DFT results

Formula, Method, Work function Φ [eV]
(210) A15 Ta3Sn surface, r2SCAN+rVV10, 4.41